DFT results

1. MoP [P-6m2], Be impurity, chemical potentials bounded by the elemental phases or spontaneous vacancy formation, competing compounds not considered: PBEsol on r²SCAN geometries (remark: the same calculation in r2SCAN missed its lab check; this route is in doubt) activation energy for Mo-vacancy-mediated diffusion at equilibrium under Mo-rich conditions, referenced to the most stable site 8.82 eV, Q (V_Mo mechanism, equilibrium, P-rich, from the most stable site) 4.63 eV
2. Mo2C [Pbcn], Ca impurity, chemical potentials bounded by the elemental phases or spontaneous vacancy formation, competing compounds not considered: PBEsol on r²SCAN geometries (remark: the same calculation in r2SCAN missed its lab check) activation energy for Mo-vacancy-mediated diffusion at equilibrium under Mo-rich conditions, referenced to the most stable site 5.49 eV, Q (V_Mo mechanism, equilibrium, C-rich, from the most stable site) 5.18 eV
3. MoN [Pnma], dissolved Pd, rich limits set by the pure elements or spontaneous vacancies, ignoring other compounds: RPBE on r²SCAN geometries (remark: the same calculation in r2SCAN missed its lab check; the perfect host can distort, which makes this less sure; this route is in doubt) activation energy for Mo-vacancy-mediated diffusion at equilibrium under Mo-rich conditions, referenced to the most stable site 2.77 eV, Q (V_Mo mechanism, equilibrium, N-rich, from the most stable site) 2.33 eV
4. MoC [P-6m2], dissolved V, rich limits set by the pure elements or spontaneous vacancies, ignoring other compounds: optB86b-vdW on r²SCAN geometries (remark: the same calculation in r2SCAN missed its lab check) activation energy for Mo-vacancy-mediated diffusion at equilibrium under Mo-rich conditions, referenced to the most stable site 8.93 eV, Q (V_Mo mechanism, equilibrium, C-rich, from the most stable site) 8.48 eV
5. Mo3Al [Pm-3n], Cr impurity, chemical potentials bounded by the elemental phases or spontaneous vacancy formation, competing compounds not considered: r²SCAN (remark: this method missed its lab check; this route is in doubt) activation energy for Mo-vacancy-mediated diffusion at equilibrium under Mo-rich conditions, referenced to the most stable site 6.51 eV, Q (V_Mo mechanism, equilibrium, Al-rich, from the most stable site) 6.17 eV